Calculated properties

With band alignment in G0W0 (on r2SCAN's bands), we obtain for a CaAlGeN3(010) slab (Cc, no. 9) a G0W0 ionization potential of the most stable surface of 6.38 eV and an electron affinity χ of the lowest-energy surface from G_0W_0 of 1.28 eV.
With r2SCAN, we obtain for Ir3BeGa2 (P4mm) a volume of 13 Å^3/atom.
With r2SCAN, we obtain for Li4MoO5 (P-1, no. 2) a theoretical density of 3.85 g/cm3, an energy above the convex hull of competing phases of 10 meV/atom and an E_coh per atom of 4.89 eV per atom.
Calculations on Sr16Ge3As2Te7 (P1, no. 1) with HSE06 yield a computed energy band gap of 1.4 eV.
Calculations on W4SeS7 (P63mc) with HSE06 yield a computed energy band gap of 1.7 eV.
Calculations on CsZr2(AsO4)3 (R-3c, no. 167) with r2SCAN+rVV10 yield an electron band mass of 2.35 m0.
With r2SCAN, we obtain for Ho5Pt4 (Pnma, no. 62) a ΔHf of -1.3 eV per atom.
With r2SCAN+rVV10, we obtain for Zn11SnTe8Se4 (P1, no. 1) a bulk modulus of 47 GPa.
Calculations on a Mo3Ni20B6(001) slab (Imm2, no. 44) (no spin) with r2SCAN yield an E_surf of 2.6 J/m².
Calculations on Sr5Hf2N6 (C2/m, no. 12) with r2SCAN yield a theoretical density of 5.67 g/cm3 and an E_coh per atom of 5.09 eV per atom.
Calculations on a La5Ge3(10-12) slab (P63/mcm, no. 193) with r2SCAN yield an E_surf of 0.8 J/m².
With r2SCAN, we obtain for GaAl15C4O16 (Pm, no. 6) a bulk modulus of 137 GPa.
Calculations on Zr8W16O63Te (R3, no. 146) with r2SCAN yield a ΔHf of -2.6 eV per atom.
With r2SCAN, we obtain for ThMo6Te8 (R-3, no. 148) a shear modulus μ of 40 GPa and a Young's modulus E of 101 GPa.
Calculations on Ba2Nb2O5N (Pm) with r2SCAN yield a bulk modulus of 178 GPa.
With HSE06, we obtain for SrSiO3 (P-1) a computed energy band gap of 6.4 eV.